* amorphous InGaZnO4, Zn atom (bonded to 5 O; to 6 O without the defect; 3.79 Å from the defect) at an O vacancy (charge +2; the missing O was bonded to 2 Ga and 1 Zn; nearest metals Zn at 1.6 Å, Ga at 2.3 Å, Ga at 2.3 Å, Ga at 2.6 Å and Ga at 3.2 Å): LAK on r2SCAN geometries (remark: such values missed their lab check; a learned potential made the glass; the sign means little, as η is near 1) ⁶⁷Zn quadrupolar coupling constant C_Q 18.3 MHz
* amorphous In-Zn oxide (In:Zn = 1:3), Zn atom (bonded to 4 O; to 5 O without the defect; 2.41 Å from the defect) at an O vacancy holding two H (charge +2; as one H on metal and a hydroxyl; the missing O was bonded to 1 In and 3 Zn; nearest metals Zn at 2.0 Å, Zn at 2.3 Å, Zn at 2.4 Å, In at 2.4 Å and Zn at 3.2 Å): r2SCAN (remark: such values missed their lab check; a learned potential made the glass) ⁶⁷Zn quadrupolar coupling constant C_Q -25.2 MHz, electric field gradient asymmetry parameter 0.88
* amorphous In-Ga-Zn oxide (In:Ga:Zn = 5:1:3), Zn atom (bonded to 4 O at 1.91 to 2.07 Å), defect-free, quenched sample 1: HSE06 on r2SCAN geometries (remark: such values missed their lab check; a learned potential made the glass) ⁶⁷Zn quadrupolar coupling constant C_Q -24.2 MHz
* amorphous In-Ga-Zn oxide (In:Ga:Zn = 1:3:6), Zn atom (bonded to 5 O; 3.06 Å from the defect) at an O vacancy holding one H (charge +1; as H on metal; the missing O was bonded to 2 Ga and 2 Zn; nearest metals Ga at 1.8 Å, Ga at 2.3 Å, Zn at 2.3 Å, Zn at 2.5 Å and Zn at 3.2 Å): LAK on r2SCAN geometries (remark: such values missed their lab check; a learned potential made the glass) ⁶⁷Zn quadrupolar coupling constant C_Q 22.3 MHz
* amorphous In-Ga-Zn oxide (In:Ga:Zn = 5:1:6), Zn atom (bonded to 4 O; 2.59 Å from the defect) at interstitial H (charge +1; as a hydroxyl; nearest metals Zn at 2.5 Å, Zn at 2.6 Å, In at 2.6 Å, In at 2.6 Å and In at 2.8 Å): HSE06 on r2SCAN geometries (remark: such values missed their lab check; a learned potential made the glass) ⁶⁷Zn quadrupolar coupling constant C_Q 20.8 MHz
* amorphous oxide with a metal composition of In:Ga:Zn = 3:1:2, Zn atom (bonded to 4 O at 1.93 to 2.12 Å), sample 2, generated by quenching, no defect introduced: HSE06 on r2SCAN geometries (remark: such values missed their lab check; a learned potential made the glass; the sign means little, as η is near 1) ⁶⁷Zn quadrupolar coupling constant C_Q 20.1 MHz
* amorphous In-Zn mixed oxide with a molar In-to-Zn ratio of 1:2, Zn atom (bonded to 4 O; 3.54 Å from the defect) at an O vacancy holding two H (charge +2; as one H on metal and a hydroxyl; the missing O was bonded to 2 In and 2 Zn; nearest metals Zn at 1.9 Å, In at 2.0 Å, In at 2.3 Å, Zn at 3.0 Å and Zn at 3.5 Å): r2SCAN (remark: such values missed their lab check; a learned potential made the glass) ⁶⁷Zn quadrupolar coupling constant C_Q -12.4 MHz, electric field gradient asymmetry parameter 0.68
* amorphous In-Ga-Zn oxide (In:Ga:Zn = 4:2:3), Zn atom (bonded to 4 O; 3.77 Å from the defect) at an O vacancy holding one H (charge +1; as H on metal; the missing O was bonded to 1 In, 1 Ga and 1 Zn; nearest metals Ga at 1.9 Å, Zn at 2.3 Å, In at 2.6 Å, Zn at 3.0 Å and In at 3.5 Å): LAK on r2SCAN geometries (remark: such values missed their lab check; a learned potential made the glass) ⁶⁷Zn quadrupolar coupling constant C_Q 17.5 MHz
* amorphous Ga-Zn oxide (Ga:Zn = 1:5), Zn atom (bonded to 3 O; to 4 O without the defect; 1.92 Å from the defect) at an O vacancy (charge 0; the missing O was bonded to 4 Zn; nearest metals Zn at 1.4 Å, Zn at 1.9 Å, Zn at 1.9 Å, Ga at 3.3 Å and Zn at 3.5 Å): r2SCAN (remark: such values missed their lab check; a learned potential made the glass) ⁶⁷Zn quadrupolar coupling constant C_Q 9.5 MHz, electric field gradient asymmetry parameter 0.36
* amorphous In-Zn mixed oxide with a molar In-to-Zn ratio of 5:1, Zn atom (bonded to 3 O; to 4 O without the defect; 1.71 Å from the defect) at an O vacancy (charge 0; the missing O was bonded to 1 In and 2 Zn; nearest metals In at 1.7 Å, Zn at 1.7 Å, Zn at 2.6 Å, In at 3.5 Å and In at 3.6 Å): r2SCAN (remark: such values missed their lab check; a learned potential made the glass) ⁶⁷Zn quadrupolar coupling constant C_Q 17.7 MHz, electric field gradient asymmetry parameter 0.49
* amorphous In-Ga-Zn oxide (In:Ga:Zn = 1:1:2), Zn atom (bonded to 4 O; 2.75 Å from the defect) at interstitial H (charge +1; as a hydroxyl; nearest metals In at 2.5 Å, Zn at 2.5 Å, In at 2.7 Å, In at 2.7 Å and Zn at 2.7 Å): LAK on r2SCAN geometries (remark: such values missed their lab check; a learned potential made the glass) ⁶⁷Zn quadrupolar coupling constant C_Q -22.5 MHz
* amorphous oxide with a metal composition of In:Ga:Zn = 2:1:3, Zn atom (bonded to 4 O at 1.90 to 2.08 Å) (the higher in coupling of 2 such), sample 1, generated by quenching, no defect introduced: r2SCAN with semicore states (remark: such values missed their lab check; a learned potential made the glass) ⁶⁷Zn quadrupolar coupling constant C_Q 23.3 MHz